Calculated properties

crystal; space group; system; measured; method; remark; result
IrPd3; P-3m1; (10-10) surface, 7.0 Å film; -; rVV10; doubtful: it includes the strain energy of another functional's geometry; surface energy 1.88 J/m²
β-Si₃N₄(0001) surface; -; film 4.4 angstroms in thickness; Si3N4 (amorphous): electron affinity = 2.1 eV; WC; -; electron affinity 4.71 eV